Calculated properties

Formula	Symmetry	System	Functional	Remark	Result
β-Si3N4	P63/m	Al on Si's site next to interstitial H, net spin 0 μB at charge 0 and 1 μB at charge -1, in a metastable form at charge -1	HISS	one charge is never the lowest (negative U); this method missed its lab check	transition level above valence band (0/-1) 6.37 eV; transition level below conduction band (0/-1) 0.25 eV
wurtzite aluminum nitride	-	N-site C adjacent to Al-site Ti, charge -1, spin 1/2, about Cs symmetry, nucleus: Al with 3 N at 1.91 to 1.92 Å and 1 C at 1.92 Å, 3.0 Å from the atom with the most spin	r2SCAN on HSE06 geometries	the isotropic part lacks core polarization	isotropic ²⁷Al hyperfine coupling a -4.68 MHz; axial ²⁷Al hyperfine coupling b (A∥ = a + 2b) 0.59 MHz
an O dangling bond (backed by one Al) with added H near the interface of amorphous Al2O3 on monolayer MoS2	-	0.3 Å into the amorphous Al2O3 from interface 2	HSE06+D3(BJ)	one site in one model	net spin moment (charge state 0) 0.00 μB
ZrB2	P6/mmm	F migration by the interstitial mechanism, at the highest saddle for diffusion within the (001) plane, F next to 2 B	DFT-r2SCAN	-	vibrational energy ħω of F in the fixed host (lower of two modes across the path) 61 meV; vibrational energy ħω of F in the fixed host (higher of two modes across the path) 72 meV
Al7BN8	Cm, monoclinic	K in an interstitial position, atomically ordered alloy	DFT-r2SCAN	the guest may have taken a host atom's site; this charge state isn't settled; may be far off, from a poor partition	Bader charge of the K atom (defect charge -1) 0.68 e; Bader charge of the K atom (defect charge -3) 0.68 e
acetic acid adsorbed on InP(100)-(2×2), ending in P dimers with one H each	-	not dissociated, surface concentration 0.72E14 cm-2	HSE06-D3//r2SCAN+rVV10	not checked against measurements	adsorption energy (negative if bound) -0.78 eV
alpha-Al2O3	R-3c	Hf on Al's site next to Zn on Al's site, charge +1, spin 1/2, about C1 symmetry	PBEsol on HSE06 geometries	HSE06, which gave the structure, may spread the hole too far	net spin on all the Al atoms 0.00 electrons; net spin on all the Hf atoms 0.00 electrons; net spin on all the O atoms 0.89 electrons; net spin on all the Zn atoms 0.12 electrons
fluorinated monoclinic HfO2(-111), with 18.3 F per nm²	-	ligand transfer F* + AlCl2(CH3) → Cl* + AlFCl(CH3), which hands Cl to a top Hf atom (originally bonded to 5 F and 3 O), 1.31 nm² cell	r2SCAN+rVV10	the starting site has a lower form; the surface is metastable, as it has a lower form	zero-point correction to the adsorption energy before reaction 0.05 eV
SiC (silicon carbide)	F-43m, cubic	Mo on Si's site at the Si core of the 90° Shockley partial, Burgers vector 1/6⟨112⟩, line along ⟨110⟩, glide plane (111), core structure: glide set, with the double-period reconstruction, one defect per 12.3 Å of line	DFT-r2SCAN	this method missed its lab check in Si	binding energy to the dislocation (positive if they attract, charge +1) 1.04 eV; binding energy to the dislocation (positive if they attract, charge 0) 1.08 eV
reaction Hf(NH3)CpCl3* → HfCpCl3* + NH3* on Hf/N-terminated HfN(100)	-	-	harmonic transition-state theory on rev-vdW-DF2	this method missed its lab check on barriers; an adsorbate's ring lies on the surface, and has nearly left its metal; the barrier may be far too high, as the path may not begin at the reactant's lowest pose	log10 of the forward rate constant in s⁻¹ (200 °C) 2.0; log10 of the forward rate constant in s⁻¹ (300 °C) 3.9; log10 of the forward rate constant in s⁻¹ (400 °C) 5.3
Si3Ge (P-4m2) with Ga on 1.56% of the Ge sites (1.9×10²⁰ cm⁻³)	-	ordered alloy, periodic array of neutral dopants, at the undoped r2SCAN lattice, no spin-orbit coupling	LAK on r2SCAN geometries	not checked against measurements	band velocity relative to the undoped band's (corrected for the array's band folding, at the Fermi surface) 0.98; spectral weight kept by the unfolded band (at the Fermi surface) 81 %; share of the band on Ga (at the Fermi surface) 3.1 %; share of the band on the replaced atom before doping (at the Fermi surface) 0.5 %
the gas-phase protolysis HfF4 + HN(CH3)2 → Hf(N(CH3)2)F3 + HF	-	-	collision-limit rate theory on ωB97M-V//ωB97X-D3(BJ)	this method missed its lab check on rates; no saddle was found, and the real rate may be far lower; the pair may be trapped as a complex; a second search found a slower path, over a saddle	log10 of an upper bound on the reaction probability per collision (100 °C, high-pressure limit) -14.5; log10 of an upper bound on the reaction probability per collision (200 °C, high-pressure limit) -11.5; log10 of an upper bound on the reaction probability per collision (300 °C, high-pressure limit) -9.6; log10 of an upper bound on the reaction probability per collision (400 °C, high-pressure limit) -8.2
non-crystalline In–Ga–Zn oxide with [In]:[Ga]:[Zn] = 2:1:3	-	O atom (bonded to 1 In and 3 Zn; 2.88 Å from the defect) at interstitial H (charge -1; as a hydroxyl; nearest metals Zn at 2.5 Å, Zn at 2.6 Å, Zn at 2.6 Å, Ga at 2.7 Å and In at 2.7 Å)	LAK on r2SCAN geometries	such values missed their lab check; a learned potential made the glass; it may ionize in a larger cell; metals trap two of the electrons, and in HSE06 such forms are almost never as stable as charge +1	quadrupole coupling C_Q of ¹⁷O -1.91 MHz
second transition state in the aqueous cleavage of the Ga-N bond of Ga(OH)F(H2O)-NHGa(OH)2(H2O) (a cluster model of GaN) by H2O2 (keeping its O-O bond)	-	3 further explicit waters, etchant at 1 mol/L, a path on which the metal first binds the new group; at this point: Ga-N breaks	B3LYP-D4/C-PCM	-	Ga-N distance (bond to the leaving group) 3.050 Å; magnitude of the imaginary frequency 112 cm-1
F-substituted 2H-MoS2 (P63/mmc, 6.25% of the S sublattice, 2.3×10²¹ dopants/cm³)	-	bulk vdW solid, neutral dopant array, undoped-host lattice parameters from r2SCAN+rVV10, site point group m, SOC off	TASK on r2SCAN+rVV10 geometries	not checked against measurements; another form is close in energy, and other methods may prefer it; one dopant per cell can't show mixed charge states	number of free carriers per dopant in the host's bands 0.00
Ru (ruthenium)	P6_3/mmc, hexagonal	cleavage through a sheet of Pd on Ru sites in the (0001) plane, Pd coverage 3.95 atoms nm⁻² or 1 per 4 primitive 1×1 cells, no net cell charge, cleavage through a 2.13 Å interlayer gap, Pd on the relaxed free surface after separation	DFT-r2SCAN	-	work function (of the face with Pd) 4.98 eV
a-InGaZnO4 at a low density of 4.75 g/cm³	-	Zn atom (neighbours O at 1.96, 1.96 and 2.15 Å; H at 1.73 Å; nearest metal Zn at 2.63 Å; 1.73 Å from the defect) at an O vacancy with one H 4.3 Å away (charge +1; as H on metal; the missing O was bonded to 2 In and 1 Ga; the metals nearest to the vacant site are Ga at 1.9 Å, In at 2.4 Å, In at 2.9 Å, Zn at 3.3 Å and Zn at 4.0 Å)	HSE06 on r2SCAN geometries	such values missed their lab check; a learned potential made the glass	quadrupole coupling C_Q of ⁶⁷Zn 21.0 MHz; field-gradient asymmetry η 0.75
C-type yttrium oxide	-	Y-site Al adjacent to the O vacancy, charge +1, spin 1/2, on the Y site with 6 O at a mean 2.28 Å, about C1 symmetry, nucleus: O with 4 Y at 2.21 to 2.35 Å, 2.21 Å from the atom with the most spin	r2SCAN on HSE06 geometries	-	net spin on the atom (in its Voronoi cell) 0.068 electrons
otherwise clean Ge(001)-2×1	-	reaction F* + H* → HF(g) (recombinative desorption) at the two atoms of one dimer (Ge-F and Sn-H), 2.56 nm² cell	r2SCAN+rVV10	-	zero-point correction to the activation barrier -0.07 eV; zero-point correction to the reaction energy (to the separated products) 0.02 eV
gas-phase insertion MoHCp(CO)3 + SiCl2 → Mo(SiHCl2)Cp(CO)3	-	-	transition-state theory with Eckart tunneling on PW6B95-D3(BJ)//ωB97X-D3(BJ)	the same calculation in ωB97M-V missed its lab check on rates; may be far slower at low pressure	log10 of the rate constant in cm³ molecule⁻¹ s⁻¹ (100 °C, high-pressure limit) -19.4; log10 of the rate constant in cm³ molecule⁻¹ s⁻¹ (200 °C, high-pressure limit) -18.6; log10 of the rate constant in cm³ molecule⁻¹ s⁻¹ (300 °C, high-pressure limit) -18.1; log10 of the rate constant in cm³ molecule⁻¹ s⁻¹ (400 °C, high-pressure limit) -17.7
O_i near the a-Al2O3/a-SiO2 interface	-	3.4 Å from interface 1 on the a-Al2O3 side, q = +1: 1 O + 1 Si neighbours, q = -2: 2 Si neighbours	TASK	one site in one model; the defect moves or rebonds away from this site; its depth differs with its charge; the same calculation in HSE06 missed its lab check	transition level above valence band of amorphous Al2O3 (+1/0) 0.28 eV
a-InZnO (In:Zn = 1:3)	-	O atom (bonded to 3 In and 1 Zn at 2.08 to 2.23 Å), pristine structure from quench run 6	HSE06 on r2SCAN geometries	such values missed their lab check; a learned potential made the glass	quadrupole coupling C_Q of ¹⁷O -2.20 MHz
periodic bulk crystal of LaCl3	P63/m	etch reaction LaCl3(s) + HCOOH(g) → LaCl2(HCOO)(g) + HCl(g)	r2SCAN+rVV10	-	overall reaction energy per atom removed 3.26 eV
reaction Mo(CH2CHCH2)Cp(CO)2* + H* → Mo(CH2CHCH2)(CO)2* + CpH* on Mo(110) precovered with 11.4 H per nm²	-	slab cell with a surface area of 1.75 nm²	RPBE//rev-vdW-DF2	the barrier may be too high, as the path starts above the reactants' lowest state; only an estimate, as no saddle converged; the clean surface's cell may differ in width; the clean surface's value is doubtful; it binds differently on the clean surface	energy of the transition state less that on the clean surface, both relative to the gas 1.65 eV
Si2N2O	Cmc21	C on N's site next to O on N's site, charge +1, spin 1/2, about C1 symmetry, nucleus: O with 2 Si at 1.61 to 1.63 Å, 2.76 Å from the atom with the most spin	DD-PBE0 on HSE06 geometries	-	isotropic ¹⁷O hyperfine coupling a -18.1 MHz; axial ¹⁷O hyperfine coupling b (A∥ = a + 2b) -3.15 MHz; quadrupole coupling eQVzz/h of ¹⁷O -5.22 MHz; net spin on the atom (in its Voronoi cell) 0.020 electrons
amorphous In-Ga-Zn oxide (In:Ga:Zn = 1:2:1)	-	O atom (bonded to 1 In and 2 Ga; 2.92 Å from the defect) at an O vacancy with one H 3.5 Å away (charge -1; as H on metal; the missing O was bonded to 1 In and 2 Ga; the metals nearest to the vacant site are In at 1.5 Å, Ga at 1.7 Å, In at 2.6 Å, Ga at 2.9 Å and Ga at 3.2 Å)	LAK on r2SCAN geometries	such values missed their lab check; a learned potential made the glass; metals trap two of the electrons, and in HSE06 such forms are almost never as stable as charge +1	quadrupole coupling C_Q of ¹⁷O 5.54 MHz
clean iridium (111) surface	-	ordered monolayer of the alkyne C12H5F17 (R-C≡CH → RCC* + ½ H2, R = 1H,1H,2H,2H-perfluorodecyl)	rev-vdW-DF2	this kind of calculation missed its lab check	packing density with the lowest energy per molecule (out of 2.24, 2.62 and 3.14) 2.62 molecules/nm²
clean Si(111)-2x2, adatom model	-	reaction Si4H10(g) → Si2H5* + Si2H5* (dissociative adsorption; Si2H5 goes to the Si rest atom and Si2H5 to the Si adatom) at an adatom and the nearest rest atom (bare Si and bare Si), in-plane supercell area 1.54 nm²	r2SCAN+rVV10	not checked against measurements	adsorption energy before reaction (negative if bound) -0.52 eV; reaction energy (from the separated reactants to the product) -2.39 eV
orthorhombic Pca2_1 Hf0.5Zr0.5O2 with Al and Gd on 6.25% and 6.25% of the cation sites and compensating V_O on 3.12% of the O sites	-	zero external stress, single Hf14Zr14Al2Gd2O62 SQS cell, concerted ferroelectric switching by O migration across the cation layers via Pbcm	r2SCAN+rVV10	this method missed its lab check; real films switch at far lower fields	intrinsic coercive field from the path's steepest slope (forward) 14.4 MV/cm; intrinsic coercive field from the path's steepest slope (backward) 16.5 MV/cm
TiC (titanium carbide)	Fm-3m, cubic	Ti-site Cd	RPBE on r2SCAN geometries	not checked against measurements	solution energy (against bulk Cd and bulk Ti) 7.69 eV
ZrN (zirconium nitride)	Fm-3m, cubic	Br trapped at a vacancy of Zr, 6 N and 4 Zr around the bromine atom	DFT-r2SCAN	-	Bader charge of Br -0.60 e; Bader volume of Br 18.6 Å³
protolytic elimination of HCl from MoO(NH2)2Cl2 + NH3 to form MoO(NH2)3Cl in the gas phase	-	-	ωB97M-V//ωB97X-D3(BJ)	this method missed its lab check on activation energies; a lower saddle may exist	transition-state enthalpy at 298 K (relative to the separated reactants, singlet path, step 2 of 2) 38.4 kJ/mol